Simulation summary

DFT (r2SCAN) gives MnAu3Ga [P21/m] (spins alternating (010) planes) (remark: doubtful: it includes the strain energy of another functional's geometry) a ΔE vs. FM start of 1.70 meV per Mn atom.